[r2SCAN] monoclinic AlB5N6 [C2, No. 5], In incorporated on the B sublattice (site 2 of 3), 1 in 20: energy of substitution = 6.0 eV
[rVV10] orthorhombic Mo3TiTe8 [Pmm2, No. 25], I incorporated on the Te sublattice (site 3 of 4), 1 in 16: energy of substitution = -0.8 eV
[PBEsol] tetragonal Ag2La5Sb [I4/mcm, No. 140], Mg incorporated on the Ag sublattice, 1 in 8: energy of substitution = 0.5 eV
[LDA] orthorhombic Ta5Si3 [Fmmm, No. 69], Pt incorporated on the Si sublattice (10-fold site), 1 in 12 (remark: doubtful: it includes the strain energy of another functional's geometry): energy of substitution = 0.3 eV